Task: estimate the r2SCAN+rVV10 result for the reaction [C5H8O2]H* + RuO4 → [C5H8O2]ORuO2(OH)* at a full inhibitor layer of pivalic acid (bound by tBuCOOH + OH* → C5H9O2* + H2O; 0.7 per nm²) on model SiOCH: methylated a-SiO<sub>2</sub>, 2.8 Si-CH<sub>3</sub> nm⁻², 1.4 OH nm⁻² (slab cell with a surface area of 1.45 nm²) (remark: one patch of a glass that a learned potential made; the slab may have a lower form).
Answer: interatomic distance between the reacting hydrogen and oxygen atoms at the transition state 1.11 Å, interatomic distance between the reacting carbon and oxygen atoms at the transition state 2.28 Å and interatomic distance between the reacting carbon and hydrogen atoms at the transition state 1.49 Å